calcium zinc fluoride CaZn<sub>2</sub>F<sub>6</sub> [C2/m, monoclinic] / r2SCAN / highest polar LO phonon frequency 523 cm-1
barium gallium selenide Ba<sub>5</sub>Ga<sub>4</sub>Se<sub>10</sub> [Fmm2, orthorhombic] / r2SCAN and r2SCAN+rVV10 / highest polar LO phonon frequency 317 cm-1
SiSe<sub>2</sub> [I4/mcm, tetragonal] / r2SCAN and r2SCAN+rVV10 / highest polar LO phonon frequency 468 cm-1
Ca6Sn2NF [Fm-3m] / r2SCAN / highest polar LO phonon frequency 452 cm-1
shirokshinite (K<sub>0.5</sub>Na<sub>0.5</sub>MgSi<sub>2</sub>O<sub>5</sub>F) / r2SCAN / highest polar LO phonon frequency 1144 cm-1
Ca<sub>2</sub>GeB<sub>2</sub>O<sub>7</sub> [P-42<sub>1</sub>m, tetragonal] / r2SCAN / highest polar LO phonon frequency 1308 cm-1
SrYCuTe2Se [Cmcm] / r2SCAN and r2SCAN+rVV10 / highest polar LO phonon frequency 214 cm-1
ordered ZnGeAs<sub>0.5</sub>P<sub>1.5</sub> [C2, monoclinic] / r2SCAN / highest polar LO phonon frequency 393 cm-1
NbSeO<sub>5</sub> [P1, triclinic] / r2SCAN and r2SCAN+rVV10 / highest polar LO phonon frequency 1001 cm-1
Mo<sub>3</sub>Se<sub>4</sub>S<sub>2</sub> [P3m1, trigonal] / r2SCAN and r2SCAN+rVV10 / highest polar LO phonon frequency 458 cm-1
AgB<sub>4</sub>O<sub>6</sub>F [C2, monoclinic] / r2SCAN / highest polar LO phonon frequency 1550 cm-1
LaSeF [P-6m2] / r2SCAN / highest polar LO phonon frequency 373 cm-1
aluminum vanadium oxide AlVO<sub>4</sub> [Cmcm, orthorhombic] / r2SCAN / highest polar LO phonon frequency 1060 cm-1
calcium indium ruthenium oxide Ca<sub>2</sub>InRuO<sub>6</sub> [C2/m, monoclinic] / r2SCAN and HSE06 / highest polar LO phonon frequency 774 cm-1
Sr<sub>3</sub>In(BO<sub>3</sub>)<sub>3</sub> [R-3, rhombohedral] / r2SCAN / highest polar LO phonon frequency 1356 cm-1
AgCr(SO4)2 [C2/m] / r2SCAN+U and HSE06 / highest polar LO phonon frequency 1285 cm-1
calcium niobium tungsten oxide Ca<sub>2</sub>NbWO<sub>6</sub> [P2<sub>1</sub>/c, monoclinic] / r2SCAN+U and HSE06 / highest polar LO phonon frequency 687 cm-1
chromium vanadium sulfide Cr<sub>2</sub>VS<sub>4</sub> [Cm, monoclinic] / r2SCAN and HSE06 / highest polar LO phonon frequency 391 cm-1
zinc indium gallium oxide ZnInGaO<sub>4</sub> [Cmcm, orthorhombic] / r2SCAN / highest polar LO phonon frequency 746 cm-1
KOH·H<sub>2</sub>O [P2<sub>1</sub>/c, monoclinic] / r2SCAN / highest polar LO phonon frequency 3683 cm-1
calcium ruthenium oxide Ca<sub>2</sub>Ru<sub>3</sub>O<sub>8</sub> [C2/m, monoclinic] / r2SCAN and HSE06 / highest polar LO phonon frequency 708 cm-1
strontium copper fluoride SrCuF<sub>4</sub> [I4/mcm, tetragonal] / PBEsol+U / highest polar LO phonon frequency 543 cm-1
ordered Mg<sub>0.5</sub>Zn<sub>0.5</sub>Se [Pnma, orthorhombic] / r2SCAN and r2SCAN+rVV10 / highest polar LO phonon frequency 359 cm-1
TiWO4 [P2/m] / r2SCAN+U and PBEsol+U / highest polar LO phonon frequency 791 cm-1